Computed values

[DFT (LDA)] AlIrTiMg in F4̄3m: mean atomic volume = 14 Å³ per atom
[GW (G0W0@r2SCAN)] In₂CaBaAsP in C2/m: computed E_g (direct) = 0.672 eV